Simulation summary

TiSiO4 (space group I41md)
functional: GGA-PBEsol
remark: doubtful: the cell and its end members may not have kept one structure
E_mix (ref. TiO2 and SiO2, both P42/mnm): 77.40 meV per atom

orthorhombic TiSi3O8 (space group #71)
functional: rigid-ion Morse (force field)
E_mix (ref. TiO2 and SiO2, both P42/mnm): 42.79 meV per atom